DFT results

crystal	system	theory	generalized coordinate change ΔQ, charge states +3/+2 [amu^½ Å]	largest atomic displacement between the +3 and +2 charge states [Å]
α-aluminium oxide	La-on-Al substitution next to an O vacancy defect, net spin 1 μB at charge +3 and 0 μB at charge +2	HISS	1.74	0.18